DFT results

formula	system	theory	remark	result
Si_Nb in a-Ni60Nb40	average over sites	r2SCAN	not checked against measurements; a learned potential made the glass; only 1 site gave a value; sites were chosen for an easy hop of the host's atom	jump barrier into an adjacent niobium vacancy 0.19 eV
La on Nb's site in amorphous NbN	mean over sites	r2SCAN	not checked against measurements; a learned potential made the glass; only 2 sites gave a value; sites were chosen for an easy hop of the host's atom	jump barrier into an adjacent niobium vacancy 0.68 eV; ΔE_a vs Nb self-diffusion, vacancy hop (barrier difference − binding) -1.62 eV